First-principles data

1. CuBiS2 [Fdd2], (100) surface, 7.6 Å film: r²SCAN electron affinity 3.4 eV
2. orthorhombic ZrCrMo5P4 [Amm2]: GGA-PBEsol average nearest-neighbor distance around Mo (CN = 4) 2.446 Å
3. TiO [P-62m], Ag substituting for Ti (3-fold site), 1 in 18: PET-MAD-S 1.6 (machine-learned potential) ΔE_sub 4.5 eV
4. triclinic Ag4Al7 [P1], point defect Zn_Ag (site 2 of 4), 1/12 substitution: MACE-MPA-0 (machine-learned potential) (remark: doubtful) ΔE_sub 0.2 eV
5. NbN [I41md]: LAK calculated minimum direct band gap 0.982 eV
6. In5Al3P7As [R3m], neutral In vacancy (site 2 of 5), 64-atom cell, from the pure elements: GGA-PBEsol defect formation energy 4.0 eV
7. trigonal YbPdTl [P31m], point defect Ga_Tl, 1/9 substitution: r²SCAN (remark: doubtful) electronic density of states near the Fermi level (within about 0.4 eV) 3.769 states/eV per atom
8. orthorhombic Sc3ZnS [Cmcm]: GGA-PBEsol calculated bandgap 0.0 eV
9. tetragonal Nb4CrFeB4 [P4/m]: r²SCAN calculated bandgap 0.0 eV
10. Fe2P2O7 [C2/m], (010) surface, 4.0 Å film: PBEsol+SOC (remark: doubtful: it includes the strain energy of another functional's geometry) E_surf 0.6 J/m²
11. cubic ZrPtZnIn [F-43m], (1 1 0) slab, 6.9 Å thick layer: r²SCAN nearest-neighbor distance averaged over all atoms 2.748 Å, film thickness t from the outermost nuclear positions 5.694 Å, minimum atomic pair distance r_min 2.689 Å
12. orthorhombic sodium bifluoride [Pnnm], (0 0 1) slab, 8.6 Å thick layer: SCAN valence band maximum below the vacuum level 8.4 eV
13. orthorhombic SrRhZn [Pnma], (1 1 0) slab, 7.7 Å thick layer: HSEsol+SOC electronic density of states near the Fermi level (within about 0.2 eV) 0.407 states/eV per atom
14. trigonal CuAl5 [P-3m1], neutral point defect O_i, 24-atom supercell: r²SCAN largest host-atom relaxation distance 0.167 Å
15. hexagonal HfPo [P63/mmc], (10-10) slab, 6.4 Å thick layer: HSE calculated minimum direct band gap 0.688 eV
16. rhombohedral CsRbAuCl [R3m], (11-20) slab, 14.4 Å thick layer: sX-LDA valence band maximum below the vacuum level 4.5 eV